Simulation summary

[DFT-r2SCAN] MgSr2Zn2 (C2/c, no. 15): hyperbolic bandwidth = 0.00 eV, absorptive part ε2 of the interband dielectric function averaged from 800 to 2500 nm = 45
[DFT-r2SCAN] Na2S6Sc2Te (C2/m, no. 12): mh* along b = 0.77 m0, m* of holes at 5° from the a-axis = 0.99 m0, hole effective mass at 5° from the c* axis = 7.4 m0
[DFT-r2SCAN] Sr3La4O9 (R3): hole effective mass in the ab plane = 3.0 m0, effective mass of holes in the c direction = 5.2 m0
[DFT-HSE06] Ag2F5In (Pnma, no. 62): calculated bandgap = 2.80 eV
[DFT-r2SCAN] BiIrO6Sn (P-31c, no. 163), tin-119 Mössbauer spectra: Sn isomer shift relative to CaSnO3 or SnO2 = 0.40 mm/s, quadrupolar splitting for Sn = -0.50 mm/s, Vzz(Sn) = 6.06 ×10²¹ V/m², EFG asymmetry parameter η at the Sn site = 0.00
[DFT-r2SCAN] B2Fe6Ge (Immm, no. 71): B–B nearest-neighbor distance = 1.76 Å, minimum Fe–B interatomic distance = 2.10 Å, minimum Fe–Ge interatomic distance = 2.39 Å
[r2SCAN+rVV10] GeIn2Po (I-42d, no. 122): V/N = 33.6 Å3/atom
[r2SCAN+rVV10] La2Sb2Sc (P4/mbm, no. 127): Vzz(La) = -5.28 ×10²¹ V/m², EFG asymmetry parameter η at the La site = 0.48, magnitude of the La quadrupole coupling constant = 26.3 MHz, highest pure quadrupole resonance frequency of lanthanum = 5.50 MHz, Vzz(Sc) = -0.08 ×10²¹ V/m², EFG asymmetry parameter η at the Sc site = 0.00
[DFT-r2SCAN] HfTaW (Imma): CIE L* = 80, CIE 1976 a* coordinate = -1, colour coordinate b* = -4, chroma C* = 4
[r2SCAN shifted to the HSE06 gap] BLaSe3 (Pna21, no. 33): static refractive index n(0) = 2.60, high-frequency dielectric constant = 6.74, n(589 nm) = 2.81, birefringence in the long-wavelength limit = 0.116, optical birefringence at 589 nm = 0.138, Abbe number Vd = 8.8
[DFT-r2SCAN] Ca2Ge3Pt (Fmmm, no. 69): average Bader volume of Ca = 14.2 Å³, average Bader volume of Pt = 29.8 Å³, average Bader volume of Ge = 24.7 Å³
[DFT-r2SCAN] Al2Cu4MgZn (P4/mmm, no. 123): mean Bader charge on magnesium atoms = 1.60 e, mean Bader charge on copper atoms = -1.03 e, mean Bader charge on zinc atoms = 0.16 e, mean Bader charge on aluminum atoms = 1.18 e
[DFT-r2SCAN] PdPt2 (I4/mmm, no. 139): Fermi-level density of states = 1.55 per eV per atom
[DFT-r2SCAN] sternbergite (AgFe2S3): net spin moment = 0.00 μB per atom
[DFT-r2SCAN] Cl6HgLi2Zn (R3, no. 146): hole effective mass in the ab plane = 5.0 m0, effective mass of holes in the c direction = 4.5 m0
[r2SCAN+rVV10] K3Tl2PaSe6 (C2/m): calculated Eg^SOC = 0.00 eV
[DFT-r2SCAN] Nb6NiSn2 (P-62m): formation energy per atom = -0.13 eV/atom
[DFT-r2SCAN] Ni8Sc3Zn (R3m, no. 160): elastic constant C11 = 259 GPa, elastic constant C12 = 120 GPa, elastic constant C13 = 103 GPa, elastic constant C33 = 272 GPa, elastic constant C44 = 59.8 GPa, elastic constant C14 = -14.1 GPa
[DFT-r2SCAN] SrZnTeO5 (C2/c): mean Bader charge on strontium atoms = 1.67 e, mean Bader charge on zinc atoms = 1.35 e, mean Bader charge on tellurium atoms = 3.47 e, mean Bader charge on oxygen atoms = -1.30 e
[DFT-r2SCAN] cubic Laves phase Cr2Ti: imaginary part of the interband dielectric function at 0.5 eV = 19, imaginary part of the interband dielectric function at 0.75 eV = 46, imaginary part of the interband dielectric function at 1 eV = 48, imaginary part of the interband dielectric function at 1.25 eV = 45, imaginary part of the interband dielectric function at 1.5 eV = 51, imaginary part of the interband dielectric function at 2 eV = 43
[DFT-r2SCAN] O8PbTeTl2 (P2/m, no. 10): formation energy per atom = -0.90 eV/atom
[DFT-r2SCAN] NbTi2Zr (Pmma, no. 51): hyperbolic bandwidth = 0.00 eV, absorptive part ε2 of the interband dielectric function averaged from 800 to 2500 nm = 59
[DFT-r2SCAN] InMg2Rh3 (P4/mmm, no. 123): Rh 4d PDOS at EF (states/eV/Rh atom) = 0.51, In 5s PDOS at EF (states/eV/In atom) = 0.031, In 5p PDOS at EF (states/eV/In atom) = 0.21
[DFT-r2SCAN] Bi2CaO6 (P-31m, no. 162): average Bader volume of Ca = 12.7 Å³, average Bader volume of Bi = 12.7 Å³, average Bader volume of O = 15.7 Å³